Computed values

compound & symmetry & system & functional & lattice constant a [Å] & lattice constant b [Å] & lattice constant c [Å] & density [g/cm³] & mean distance to the nearest neighbour [Å] & shortest distance from Ti to its first shell of neighbours [Å] \\
\hline
TiHf$_2$S$_4$Se$_2$ & Cm & -0.5% (001) biaxial strain & HSE06+D3 & 18.51 & 3.571 & 6.105 & 5.688 & 2.491 & 2.428 \\